Compound	Symmetry	System	Method	Result
corundum (Al2O3)	-	substitutional zirconium on the aluminum site adjacent to substitutional zirconium on the aluminum site (Zr_Al–Zr_Al), charge -1, spin 1/2, about Ci symmetry, nucleus: Al with 6 O at 1.82 to 1.99 Å, 3.24 Å from the atom with the most spin, mean of 2 alike	HSE06	aluminum-27 nuclear quadrupole coupling eQV_zz/h -4.27 MHz; η_EFG 0.45; Voronoi spin population of the atom 0.005 electrons; atomic s spin population ρ_s (PAW sphere) 0.002 electrons; d-projected spin magnetization within the atom's PAW sphere 0.001 electrons
wurtzite AlN	P63mc	S on N's site next to Ti on Al's site, charge 0, spin 1, about C3v symmetry, nucleus: Al with 4 N at 1.89 to 1.93 Å, 4.35 Å from the atom with the most spin	PBEsol on HSE06 geometries	aluminum-27 nuclear quadrupole coupling eQV_zz/h 3.73 MHz; Voronoi spin population of the atom 0.008 electrons
hafnon (HfSiO4)	-	substitutional aluminum on the silicon site adjacent to silicon on the hafnium site (Al_Si–Si_Hf), charge -2, spin 1/2, about C1 symmetry, nucleus: Al with 4 O at 1.72 to 1.75 Å, part of the defect, 3.34 Å from the atom with the most spin	HSE06	aluminum-27 nuclear quadrupole coupling eQV_zz/h -9.32 MHz; η_EFG 0.53; Voronoi spin population of the atom 0.002 electrons; p-orbital spin population in the atom's PAW sphere 0.001 electrons; d-projected spin magnetization within the atom's PAW sphere 0.001 electrons
rutile SnO2	P42/mnm	Al on Sn's site next to Al on Sn's site, charge 0, spin 1, about C1 symmetry, nucleus: Al with 6 O at 1.87 to 2.17 Å, part of the defect, 2.17 Å from the atom with the most spin	HSE06	aluminum-27 nuclear quadrupole coupling eQV_zz/h -3.84 MHz; η_EFG 0.66; Voronoi spin population of the atom -0.007 electrons; atomic s spin population ρ_s (PAW sphere) -0.001 electrons; p-orbital spin population in the atom's PAW sphere -0.003 electrons; d-projected spin magnetization within the atom's PAW sphere -0.001 electrons
HfZrO4	Pc	Al on Hf's site next to W on Hf's site, polar orthorhombic phase, Hf and Zr in alternate (001) planes, charge -1, spin 1, about C1 symmetry, nucleus: Al with 6 O at 1.89 to 2.13 Å, part of the defect, 3.72 Å from the atom with the most spin	DD-PBE0 on HSE06 geometries	aluminum-27 nuclear quadrupole coupling eQV_zz/h 2.42 MHz; Voronoi spin population of the atom 0.003 electrons